DFT results

At the PBEsol level, a neutral O vacancy (site 1 of 6) in Hf3ZrO8 in Amm2 (24-atom cell, from the pure elements) (remark: doubtful: it includes the strain energy of another functional's geometry) shows a formation energy of 6.3 eV.
According to MACE-MPA-0 (machine-learned potential), a Nᵢ⁰ center in alpha-iron (relative to the pure elements, supercell of 32 atoms) has a formation energy of 0.1 eV.
According to r2SCAN+rVV10, a v_W⁰ center (site 2 of 3) in ordered W₀.₇₅Mo₀.₂₅O₃ in P4mm (relative to the pure elements, supercell of 32 atoms) (remark: doubtful: it includes the strain energy of another functional's geometry) has a formation energy of 20.9 eV.
At the PBE+D3(BJ) level, a v_Si⁰ center (site 2 of 3) in ordered Sn₀.₂₅Si₀.₇₅C in P3m1 (biaxially strained by -1.5% in the (0001) plane (ordered-cell indices), supercell of 32 atoms, chemical potentials of the pure elements) (remark: doubtful: it includes the strain energy of another functional's geometry) shows a formation energy of 7.2 eV.
At the PBEsol level, a Li_Ag⁰ center in LiAgO in P-42m (relative to the pure elements, supercell of 24 atoms) (remark: doubtful: it includes the strain energy of another functional's geometry) shows a formation energy of -2.2 eV.
According to MACE-MPA-0 (machine-learned potential), an In_Zn⁰ center in IGZO (InGaZnO₄) in R3m (relative to the pure elements, supercell of 28 atoms) has a formation energy of 0.3 eV.
At the PBEsol level, a neutral Nb vacancy in Ti2NbN3 in Immm (30-atom cell, from the pure elements) (remark: doubtful: it includes the strain energy of another functional's geometry) shows a formation energy of 2.2 eV.
According to PBEsol, a Ga_In⁰ center (site 2 of 2) in ordered InAl₀.₅Ga₀.₅S₃ in R3 (relative to the pure elements, supercell of 30 atoms) (remark: doubtful: it includes the strain energy of another functional's geometry) has a formation energy of 0.2 eV.
At the r2SCAN level, a v_Ta⁰ center in HfTa₃C₄ in Pm-3m (relative to the pure elements, supercell of 32 atoms) (remark: doubtful) shows a formation energy of 4.4 eV.
At the revPBE+D3(BJ) level, a v_Zn⁰ center in hexagonal zinc sulfide ((0001) biaxial strain ε = -1%, 36-atom cell, Zn-rich limit) (remark: doubtful: it includes the strain energy of another functional's geometry) shows a formation energy of 4.3 eV.
At the PET-OMAD-S (machine-learned potential) level, a Hᵢ⁰ center in copper (Cu) (relative to the pure elements, supercell of 27 atoms) shows a formation energy of 0.2 eV.
According to PBEsol, a Scᵢ⁰ center in CdScInO₄ in R3m (relative to the pure elements, supercell of 28 atoms) (remark: doubtful: it includes the strain energy of another functional's geometry) has a formation energy of -2.3 eV.
According to PBE+D3(BJ), a neutral Li vacancy in LiTi3S6 in P-3m1 (40-atom cell, from the pure elements) has a formation energy of 2.0 eV.
At the r2SCAN level, a neutral Ta interstitial in TaRuSb in F-43m (24-atom cell, from the pure elements) shows a formation energy of 3.0 eV.
According to r2SCAN, a neutral Sn-on-Cu antisite in NiAs-type SnCu in P63/mmc (32-atom cell, Cu-rich) (remark: doubtful: it includes the strain energy of another functional's geometry) has a formation energy of 1.6 eV.
At the PBEsol level, a v_W⁰ center in W₂MoSi₆ in Fmmm (relative to the pure elements, supercell of 27 atoms) (remark: doubtful: it includes the strain energy of another functional's geometry) shows a formation energy of 3.6 eV.